PBEsol run on ordered Mg₀.₅Cd₀.₂₅Zn₀.₂₅S₀.₇₅Te₀.₂₅ (Pm, No. 6) finished: mean distance from Cd to its 4 nearest neighbours = 2.534 Å, mean distance from Mg to its 4 nearest neighbours = 2.538 Å
HSE06 run on Hf2Zr5TaON7 (P1), close pair finished: density of states within about 0.4 eV of the Fermi level = 0.251 states/eV per atom